First-principles data

* amorphous Si62N38 at 2.332 g/cm³: r2SCAN+rVV10 (remark: a learned potential made the glass) Young's modulus 150.167 GPa, mean coordination 3.567, mean bond length 1.997 Å, formation energy -0.537 eV/atom, pressure -5.832 GPa
* non-crystalline Te₄₁S₃₆Ge₂₃: r2SCAN with HSE06's shift (remark: a learned potential made the glass; this method failed a lab check: Tauc gap, between like materials) calculated Tauc gap 0.843 eV